Mn4O5(OH)3 (space group Cm); r2SCANh; formation enthalpy: -1.7 eV/atom
titanium chromium silicide (TiCrSi2) (space group Cmce); r²SCAN; V/N: 13 Å³ per atom
Al4GeC2 (space group C2/m); r²SCAN; mass density: 3.15 g/cm^3; energy above the lowest-energy combination of other phases: 173 meV/atom; cohesive energy: 4.76 eV/atom
strontium chromium titanium oxide (SrCrTiO6) (space group P-1); r²SCAN; mass density: 3.90 g/cm^3; energy above the lowest-energy combination of other phases: 54 meV/atom; cohesive energy: 5.76 eV/atom
PdCu2Bi (space group Fm-3m); r2SCAN+rVV10; formation enthalpy: 0.1 eV/atom
calcium manganese beryllium phosphide (CaMnBeP2) (space group P3m1); HSE06; theoretical direct gap E_g^dir: 1.47 eV
YNi2Au3 intermetallic (space group Pc); r²SCAN; formation enthalpy: -0.4 eV/atom
SrNi4Si (space group C2/m); r²SCAN; V/N: 15 Å³ per atom
BiOS (space group P1); r2SCAN+rVV10; net magnetic moment μ: 0.0 μB/atom
calcium titanium telluride (CaTi2Te5) (space group Cmcm); r²SCAN; mass density: 5.54 g/cm^3; energy above the lowest-energy combination of other phases: 103 meV/atom; cohesive energy: 3.85 eV/atom; electronic density of states at the Fermi level N(E_F): 0.13 per eV per atom
ordered CrMn2Ge0.5Si0.5C (space group I-42m); r²SCAN; net magnetic moment μ: 0.0 μB/atom
cesium iron gallium oxide (Cs3Fe2GaO6) (space group P2_1); r²SCAN; mass density: 5.14 g/cm^3; energy above the lowest-energy combination of other phases: -4 meV/atom; cohesive energy: 4.45 eV/atom
strontium iron nitride (Sr3FeN3) (space group P6_3/m); r²SCAN; formation enthalpy: -0.8 eV/atom
lanthanum tantalum niobium nitride (LaTa2NbN6) (space group C2/m); r²SCAN; V/N: 14 Å³ per atom
Mn2VS3 (space group P63/mcm); r2SCAN+rVV10; highest magnetic moment on any atom: 4.22 μB; magnetization: 0.00 T; energetic preference for ferromagnetism over the lowest-lying alternative ordering: -224 meV per magnetic atom
magnesium iron telluride (MgFeTe2) (space group P-3m1); r²SCAN; V/N: 25 Å³ per atom